Calculated properties

bare Ge(100) in the p(2×2) buckled-dimer reconstruction, O atom (bonded to C, and to Ge of the surface) of intact adsorbed CF3COOH, coverage 0.78 per nm²
functional: r²SCAN ΔSCF on r²SCAN+rVV10 geometries
remark: not checked against measurements
EB(O 1s) − EB(O 1s, O bonded to C in CF3COOH gas): -3.77 eV
initial-state component of the O 1s binding energy shift with respect to O bound to C in gaseous CF3COOH: -0.58 eV
final-state term of ΔBE(O 1s) vs. gas-phase CF3COOH (reference O bonded to C): -3.19 eV

monoclinic HfO2, barium-sulfur pair (BaHf–SO), charge 0, on the O site with 3 Hf at 2.04 to 2.14 Å, atom: O with 2 Hf at 1.99 to 2.02 Å and 1 Ba at 2.62 Å, 2.6 Å from the defect
functional: r²SCAN ΔSCF
remark: such values missed their lab check
O 1s binding energy shift with respect to the corresponding site in the pristine bulk: -0.77 eV
O 1s binding energy minus its site-averaged value in the defect-free lattice: -1.01 eV
initial-state contribution to the O 1s core-level shift relative to the same site in the perfect crystal: -0.58 eV
final-state relaxation contribution to the O 1s BE shift from the perfect-lattice value at the same site: -0.19 eV

SiO2/Si(111) interface, O atom (bonded to 2 Si at 1.60 Å with an angle of 134°; 3.0 Å from the defect's centre; 5.2 Å into the amorphous SiO2 from the other interface) at interstitial H (charge -1; 6.0 Å into the amorphous SiO2 from the interface) in a stack
functional: r²SCAN ΔSCF on HSE06 geometries
remark: atoms' shifts narrowly missed their lab check; one small model of the interface
core-level shift (CLS) of O 1s from its mean binding energy inside the pristine (defect-free) amorphous SiO2: -0.84 eV

hexagonal La2O3 (P-3m1, No. 164), strontium-vacancy pair (SrLa–VO), charge +1, on the O site with 4 La at 2.37 to 2.45 Å, atom: O with 6 La at 2.51 to 2.83 Å, 5.0 Å from the defect
functional: HSE06 ΔSCF on r²SCAN geometries
remark: such values missed their lab check
O 1s binding energy shift with respect to the corresponding site in the pristine bulk: 0.26 eV
O 1s binding energy minus its site-averaged value in the defect-free lattice: 0.00 eV

a-Al2O3-coated a-InGa3Zn2O8, O atom (bonded to 1 Al at 1.77 Å, 1 Ga at 1.88 Å and 1 Zn at 1.99 Å; bonded to the added Al; 1.5 Å into the amorphous InGa3Zn2O8 from the interface) at Al on Ga's site (charge 0; 2.1 Å into the amorphous InGa3Zn2O8 from the interface) in a stack
functional: HSE06 ΔSCF
remark: atoms' shifts narrowly missed their lab check; one small model of the interface
O 1s core-level shift relative to the same atom in the defect-free structure: 0.02 eV

amorphous In-Ga-Zn oxide (In:Ga:Zn = 3:1:2), O atom (neighbours Zn at 2.04 Å (which has 5 O), In at 2.10 Å (5 O), In at 2.18 Å (5 O), In at 2.28 Å (5 O); 2.36 Å from the defect) at an O vacancy (charge +2; the missing O was bonded to 4 In; nearest metals In at 2.3 Å, In at 2.4 Å, In at 2.5 Å, In at 2.6 Å and Ga at 3.5 Å)
functional: r²SCAN ΔSCF
remark: not checked against measurements; a learned potential made the glass; without the cell's charged background, about 0.2 eV higher per unit of positive charge
oxygen 1s core-level binding energy minus its mean value in the film without defects: 0.49 eV

amorphous In-Zn oxide (In:Zn = 5:1), O atom (neighbours In at 2.14 Å (which has 6 O), In at 2.16 Å (6 O), In at 2.17 Å (5 O), In at 2.21 Å (5 O); 3.04 Å from the defect) at an O vacancy (charge 0; the missing O was bonded to 3 In; nearest metals In at 2.3 Å, In at 2.3 Å, In at 2.4 Å, In at 2.8 Å and In at 3.2 Å)
functional: HSE06 ΔSCF on r²SCAN geometries
remark: not checked against measurements; a learned potential made the glass
oxygen 1s core-level binding energy minus its mean value in the film without defects: 0.21 eV

a-Al2O3-coated a-InGaZn4O7, O atom (bonded to 2 Ga at 1.89 to 1.99 Å, 1 Al at 1.93 Å and 1 Zn at 2.16 Å; 3.0 Å from the defect's centre; 0.9 Å into the amorphous InGaZn4O7 from the interface) at an O vacancy with added F (charge +1; 0.3 Å into the amorphous Al2O3 from the interface) in a stack
functional: PBEsol ΔSCF on HSE06 geometries
remark: atoms' shifts narrowly missed their lab check; one small model of the interface
core-level shift (CLS) of O 1s from its mean binding energy inside the pristine (defect-free) amorphous InGaZn4O7: 1.78 eV
initial-state O 1s CLS vs. the mean line of the defect-free a-InGaZn4O7 interior: 1.32 eV
O 1s final-state shift, referenced to the mean peak position in the interior of the pristine amorphous InGaZn4O7: 0.46 eV

bare Pd(111), O atom (bonded to H and C) of intact adsorbed HCOOH, coverage 0.95 per nm²
functional: RPBE ΔSCF on r²SCAN+rVV10 geometries
remark: not checked against measurements
O 1s CLS with the bare substrate's work function added, vs. gaseous HCOOH (O site bonded to H and C): -2.53 eV

amorphous GaZnO_x (Ga/Zn = 1/2), O atom (neighbours Ga at 1.81 Å (which has 4 O), Ga at 1.82 Å (4 O), Zn at 2.01 Å (4 O); 3.4 Å from the defect) at an O vacancy holding one H (charge +1; as H on metal; the missing O was bonded to 1 Ga and 3 Zn; nearest metals Zn at 1.8 Å, Zn at 1.9 Å, Zn at 2.8 Å, Ga at 3.0 Å and Zn at 3.2 Å)
functional: r²SCAN ΔSCF
remark: not checked against measurements; a learned potential made the glass; includes a lasting rearrangement of the glass; without the cell's charged background, about 0.2 eV higher per unit of positive charge
oxygen 1s core-level binding energy minus its mean value in the film without defects: 0.07 eV

orthorhombic Hf0.5Zr0.5O2(100) on amorphous SiO2, O atom (bonded to 1 Al at 1.74 Å and 1 Zr at 1.89 Å with an angle of 126°; bonded to the added Al; 0.5 Å into the orthorhombic Hf0.5Zr0.5O2 from the interface) at an O vacancy with 2 Al in place of Hf and Zr beside it (charge -2; 1.0 Å into the orthorhombic Hf0.5Zr0.5O2 from the interface) in a stack
functional: PBEsol ΔSCF on HSE06 geometries
remark: atoms' shifts narrowly missed their lab check; one small model of the interface; the alloy is an ordered stand-in
O 1s core-level shift relative to the same atom in the defect-free structure: -0.56 eV
O 1s binding-energy shift excluding final-state screening, vs. the same atom with no defect: -0.91 eV
final-state contribution to the O 1s core-level shift relative to the same atom without the defect: 0.35 eV

Al2O3 on Si(001), O atom (bonded to 2 Si at 1.74 to 1.75 Å and 1 Al at 2.05 Å; 3.2 Å from the defect's centre; 0.1 Å into the amorphous Al2O3 from the interface) at an O vacancy (charge +2; 2.8 Å into the amorphous Al2O3 from the interface) in a stack
functional: PBEsol ΔSCF on HSE06 geometries
remark: atoms' shifts narrowly missed their lab check; one small model of the interface; includes a wider rearrangement of the stack; not converged with the cell's size
core-level shift (CLS) of O 1s from its mean binding energy inside the pristine (defect-free) amorphous Al2O3: 1.03 eV
initial-state O 1s CLS vs. the mean line of the defect-free a-Al2O3 interior: 1.98 eV

a-Al2O3-coated a-In3GaZn2O8, O atom (bonded to 1 W at 1.78 Å and 1 Zn at 2.15 Å with an angle of 102°; bonded to the added W; 6.3 Å into the amorphous In3GaZn2O8 from the other interface) at W on In's site with added H (charge +3; spin moment 1 μB; 7.0 Å into the amorphous In3GaZn2O8 from the interface) in a stack
functional: HSE06 ΔSCF
remark: atoms' shifts narrowly missed their lab check; one small model of the interface; the mean of any spin-split line; includes a wider rearrangement of the stack
core-level shift (CLS) of O 1s from its mean binding energy inside the pristine (defect-free) amorphous In3GaZn2O8: 1.10 eV

zircon-type ZrSiO4, phosphorus-yttrium pair (PSi–YZr), charge 0, atom: O with 1 P at 1.53 Å, 1 Zr at 2.23 Å and 1 Y at 2.44 Å, 1.5 Å from the defect
functional: r²SCAN ΔSCF
remark: such values missed their lab check
O 1s BE shift vs. pristine crystal: 0.91 eV
initial-state O 1s binding-energy shift with respect to the pristine crystal: 0.62 eV
core-hole screening component of the oxygen 1s XPS chemical shift vs. the defect-free crystal: 0.29 eV

bare Si0.5Ge0.5(100), with buckled dimers (p(2×2)), O atom (bonded to O, and to Ge of the surface) of intact adsorbed O2, coverage 0.82 per nm²
functional: r²SCAN ΔSCF on r²SCAN+rVV10 geometries
remark: not checked against measurements; one random arrangement of the alloy; at best metastable, as a reacted form is lower; less sure, as electrons probably drifted into a level that the hole pulls down
O 1s chemical shift referenced to the oxygen atom bonded to 2 H in the free H2O molecule: -3.94 eV
final-state term of ΔBE(O 1s) vs. gas-phase H2O (reference O bonded to 2 H): -5.17 eV

amorphous In-Ga-Zn-O (In:Ga:Zn = 1:4:1), O atom (neighbours Ga at 1.81 Å (which has 4 O), Zn at 1.94 Å (4 O), In at 2.01 Å (5 O)), defect-free, quenched sample 3
functional: r²SCAN ΔSCF
remark: not checked against measurements; a learned potential made the glass
oxygen 1s core-level binding energy minus its mean value in the film without defects: -0.49 eV